Compound & Space group & Case & Theory & Minimum vertical separation between the two lowest conduction bands near the CBM (HSE06, up to 5 eV) [eV] \\
\hline
Ga$_4$CaO$_7$ & C2/c & - & hybrid DFT (HSE06) & 2.84 \\
Pb$_5$Te$_4$Se & I4/mmm & - & hybrid DFT (HSE06) & 0.36 \\
GaGeO$_3$ & P2$_1$/c & carriers: electrons & hybrid DFT (HSE06) & 0.00 \\
PbGa2O4 & Ama2 & - & hybrid DFT (HSE06) & 0.57 \\
MgZnS2 & I-42d & - & hybrid DFT (HSE06) & 0.56 \\
Be$_2$Ge$_2$SbP$_3$ & C2 & - & hybrid DFT (HSE06) & 0.04 \\
AlInN$_2$ & Pna2$_1$ & - & hybrid DFT (HSE06) & 2.62 \\
Zn$_2$MgS$_3$ & Cmc2$_1$ & - & hybrid DFT (HSE06) & 0.92 \\
Sn$_2$Be$_2$SbP$_3$ & C2 & - & hybrid DFT (HSE06) & 0.12 \\
wurtzite-derived orthorhombic SnZnN$_2$ & Pna2$_1$ & carriers: electrons & hybrid DFT (HSE06) & 2.73 \\
Ba$_6$SbP$_3$ & P2$_1$/m & - & hybrid DFT (HSE06) & 0.12 \\
MgB$_2$O$_4$ & Pbcn & - & hybrid DFT (HSE06) & 0.89 \\
Ba3Sn2S7 & P21/c & - & hybrid DFT (HSE06) & 0.00 \\